Computed values

| formula | symmetry | system | method | remark | result |
|---|---|---|---|---|---|
| bare β-Si3N4(0001) | - | band of the C-H stretch of CH3 bonded to N (the lower in wavenumber of 2 such; one mode per cell) at the reacting site after the step SiMe3(NMe2) → SiMe3* + NMe2*, 1.5 nm² cell | PBEsol | such values missed their lab check in r2SCAN+rVV10; the product may have lower forms | harmonic frequency 2865 cm^-1 |
| GaN(10-10) with one NH2 on each top Ga and one H on each top N, after adsorption of 8.1 HF per nm² | - | in-plane supercell area: 0.99 nm2 | r2SCAN+rVV10 | - | average Bader charge, before surface modification, on surface Ga atoms that receive 2 added F 1.69 e; mean atoms-in-molecules (AIM) Bader charge after the modification for surface Ga having 2 added F in its coordination shell 1.85 e; dbb(Ga–N), mean over intact back bonds, before modification, surface Ga bonded to 2 added F 1.954 Å; mean bond distance from surface Ga carrying 2 added F to its back-bonded N neighbors, intact bonds, after modification 1.967 Å |
| vacuum-separated Hf0.5Zr0.5O2 (110) slab containing 4 cation planes and constructed from the nonpolar orthorhombic structure (space group Pbcn) | - | 5.0 x 5.7 x 5.2 Å reference cell for hkl, interleaved Hf and Zr planes, top and bottom surfaces each with 2 H2O adsorbed per 39 Å² cell | r2SCAN on r2SCAN+rVV10 geometries | not checked against measurements; sensitive to the arrangement of H | absolute electrostatic potential energy difference between the vacuum regions on either side of the slab 0.00 eV |
| wurtzite GaN with 16.7% Mg and 16.7% Ti on the cation sublattice | - | (0001) film with εxx = εyy = -2% in the film plane, one Ga32Mg8Ti8N48 SQS supercell, all dipoles reversed together via the layered hexagonal structure | PBEsol | not checked against measurements | energy barrier for polarization reversal 469.8 meV per formula unit; E_reversed − E_initial (dopants fixed in place) 1.1 meV per formula unit; spontaneous polarisation along c, taken as half the switched charge 135.8 μC/cm² |
| the aqueous cleavage of the Sn-O bond of Sn(OH)3-OSi(OH)3 (a cluster model of a silicate of Sn) by F⁻ | - | 3 further explicit waters, etchant at 1 mol/L, a path on which the metal first binds the new group | ωB97M-V/SMD//B3LYP-D4 | this method missed its lab check; includes the metal's uptake of water; the metal may hold too few waters; forms with a further bridge, which can be much lower, were left out | Gibbs energy change ΔG for forming the prereaction complex from the separated reactants at 25 °C -55.2 kJ/mol; Gibbs free energy of TS2 (2 H transfers) relative to the separated reactants at 25 °C -38.5 kJ/mol |
| wurtzite AlN | P63mc | Ir on Al's site, charge +1, spin 1/2, about C1 symmetry, nucleus: Al with 4 N at 1.87 to 1.88 Å, 3.25 Å from the atom with the most spin | HSE06 | - | Voronoi atomic spin population ρ 0.016 electrons; Ns↑ − Ns↓ in the atom's PAW sphere 0.002 electrons; integrated p spin density inside the atomic PAW sphere 0.004 electrons; integrated d spin density inside the atomic PAW sphere 0.004 electrons |
| an O vacancy with 2 N in place of 2 O beside it near the interface of amorphous HfO2 on amorphous In2O3 | - | 5.4 Å into the amorphous HfO2 from interface 1 | HSE06 | one site in one model; involves a charge at which two N have bonded as N2 or its anion; the defect moves or rebonds away from this site | net spin moment, q = +6 0.00 μ_B |
| non-crystalline In–Ga–Zn oxide with [In]:[Ga]:[Zn] = 2:1:3 | - | H atom (neighbours In at 1.89 Å (which has 5 O), In at 2.08 Å (4 O); nearest O at 2.67 and 2.73 Å) at an O vacancy holding one H (charge +1; as H on metal; the missing O was bonded to 3 In; nearest metals In at 2.1 Å, In at 2.2 Å, In at 2.6 Å, Ga at 2.7 Å and Ga at 3.2 Å) | r2SCAN | such values missed their lab check, which had only other elements; a learned potential made the glass | ²H quadrupole coupling constant C_Q 0.047 MHz; EFG asymmetry parameter η 0.23 |